Computed values

otherwise H-covered Si(001)-2×1 with rebonded SB steps, reaction GeH3SiH3(g) → GeH3* + SiH3* (dissociative adsorption) at two neighbouring rebonded atoms at a step's foot (bare Si and bare Si), 4.73 nm² cell; HSE06-D3(BJ)//r2SCAN+rVV10 (remark: r2SCAN+rVV10 missed its lab check on barriers; other bonds change too; the product isn't quite the equation's); reverse barrier: 1.15 eV